DFT results

rutile palladium(IV) oxide, no spin; r2SCAN+rVV10; computed energy gap 0.00 eV